DFT results

Formula  Symmetry  Theory  ΔEf [eV atom⁻¹]
Ba8SiGe3O16  Pm  DFT-HSE06  -2.68
Bi3Sb3WO12  R3  DFT-PBEsol  -1.49
Cu2ThSb2  P-3m1  PET-OMat-S (machine-learned potential)  -0.37
Sc2HfN2  R-3m  BEEF-vdW  -1.47
CaTi2N3  Immm  DFT-PBEsol  -1.64
SrMgAl2  R3m  optPBE-vdW  -0.14
BaAg2GeS2Te2  C2  DFT (LDA)  -0.63
YCuAl  C2/m  DFT-PBEsol  -0.42
AlRh2NiC  P4/mmm  DFT-r2SCAN  -0.26
NbPd2Zn  I4/mmm  DFT-HSE06  -0.41
NaLuTe2  R-3m  AM05  -1.26
Cd8S2Te3Se3  P1  vdW-DF-C09  -0.48